Simulation summary

At the r2SCAN+rVV10 level, face-centered cubic Au (111) on top of hexagonal SrAgP (0001) (remark: this method failed a lab check: work of separation) shows an ideal work of separation of 1.89 J/m².
According to r2SCAN+rVV10, hexagonal Mg (10$\bar{1}$1) on top of tetragonal MgH$_2$ (110) (remark: this method failed a lab check: work of separation) has an ideal work of separation of 0.576 J/m².
According to r2SCAN+rVV10, zircon-type NbBO$_4$ (100) on top of cubic Ge (110) has an ideal work of separation of 1.30 J/m², a minimum distance across the interface d$_{min}$ of 1.88 Å and an interface dipole barrier of 0.330 eV.
According to r2SCAN+rVV10, hexagonal Zn (0001) on top of orthorhombic Y$_4$C$_5$ (010) has an ideal work of separation of 1.93 J/m², a minimum distance across the interface d$_{min}$ of 2.00 Å and a contact potential of 1.16 eV.
According to r2SCAN+rVV10, cubic PbSe (100) on top of tetragonal InGaP$_2$ (100) [zincblende (110)] has an ideal work of separation of 0.485 J/m², a minimum distance across the interface d$_{min}$ of 2.73 Å and an interface dipole barrier of -0.512 eV.
At the r2SCAN+rVV10 level, monoclinic Sc$_2$Si$_2$O$_7$ (010) on top of tetragonal TlInTe$_2$ (110) shows an ideal work of separation of 0.485 J/m², a minimum distance across the interface d$_{min}$ of 2.53 Å and an interface dipole barrier of -0.179 eV.
According to r2SCAN+rVV10, cubic HoTe (100) on top of orthorhombic ScAlN$_2$ (010) [wurtzite (10-10)] (remark: this method failed a lab check: work of separation) has an ideal work of separation of 1.56 J/m².
According to r2SCAN+rVV10, P21/m Ta2Se3(10-1) on I4/mmm Ba2ZnN2(101) (remark: this method failed a lab check: work of separation) has an ideal work of separation of 0.607 J/m².
At the r2SCAN+rVV10 level, an In (101) coating on NaF (001) (remark: this method failed a lab check: a work of adhesion's change between two substrates) shows an ideal work of separation of 0.280 J/m², a work of adhesion (lesser of the work of separation and twice the metal surface energy) of 0.280 J/m² and a wetting angle of 117 deg.
At the r2SCAN+rVV10 level, cubic NaBr (110) on top of tetragonal Tb$_2$O$_2$Te (103) shows an ideal work of separation of 0.452 J/m², a minimum distance across the interface d$_{min}$ of 2.37 Å and an interface dipole barrier of -0.632 eV.
According to r2SCAN+rVV10, a Tl (0001) coating on LiNbO$_3$ (11$\bar{2}$0) (remark: this method failed a lab check: a work of adhesion's change between two substrates) has an ideal work of separation of 0.400 J/m², a work of adhesion (lesser of the work of separation and twice the metal surface energy) of 0.399 J/m² and a wetting angle of 98.6 deg.
According to r2SCAN+rVV10, a Na (110) coating on MoC (10$\bar{1}$0) has an ideal work of separation of 1.67 J/m², a work of adhesion (lesser of the work of separation and twice the metal surface energy) of 0.526 J/m², a wetting angle of 0 deg and an interface distance d$_{int}$ of 2.14 Å.